Simulation summary

formula & space group & case & method & work function [eV] & measured \\
\hline
orthorhombic Bi1 O16 Sn7 & #71 & (100) surface plane & DFT (r2SCAN) & 6.21 & - \\
tetragonal Ge1 Th2 & #140 & (332) surface plane & DFT (r2SCAN) & 3.39 & - \\
hexagonal N6 Ti1 Zr5 & #193 & (11-22) surface plane & DFT (r2SCAN) & 3.61 & - \\
monoclinic C3 Si1 V6 & #11 & (20-1) surface plane & DFT (r2SCAN) & 4.30 & - \\
face-centered cubic Pb & - & (311) surface plane & r²SCAN+rVV10 & 3.86 & Pb (fcc, Fm-3m): work function = 4.25 eV (photoelectric emission) \\
rhombohedral Na6 Pd1 Sn2 & #166 & (11-26) surface plane & DFT (LDA) & 2.80 & - \\
tetragonal Ag1 Al5 Sc1 & #123 & (111) surface plane & DFT (r2SCAN) & 4.17 & - \\
cubic Ir1 Tm1 & #221 & (221) surface plane & DFT (r2SCAN) & 3.35 & - \\